First-principles data

rev-vdW-DF2 predicts that the band of the Mo-O stretch of O bonded to Mo and Si (mixed with the Si-O stretch of O bonded to Mo and Si; one mode per cell) at the reacting site after the step O-MoCl4* + NH3 → O-MoCl3(NH2)* + HCl (earlier: MoCl5 binds at O-H and loses Cl as HCl) on hydroxylated (101) face of α-cristobalite SiO<sub>2</sub> with 4.9 OH nm⁻² present as single silanols (in-plane cell area of 1.6 nm²) (remark: not checked against measurements; the product may have lower forms) has an IR band intensity per simulation cell (electric field along the surface normal) of 340 km/mol. DFT (PBEsol) gives the band of the bend of SiH bonded to three Si (2 modes per cell) at the reacting site after the step GeH4(g) → GeH3* + H* (at two bonded surface atoms (bare Si and bare Si)) on otherwise H-covered Si(110) (1.3 nm² cell) (remark: not checked against measurements; the product may have lower forms) an IR band intensity per simulation cell (electric field along the surface normal) of 1.3 km/mol.